intermetallic Pd₄Ag₅Sn₃ [P3m1, trigonal] by MACE-MPA-0 (machine-learned potential) (remark: without LO-TO splitting) → highest-frequency Γ mode without LO–TO splitting 153 1/cm
scandium tantalum sulfide (ScTaS₂) [P3̄m1, trigonal] by GGA-PBE (remark: without LO-TO splitting) → highest-frequency Γ mode without LO–TO splitting 335 1/cm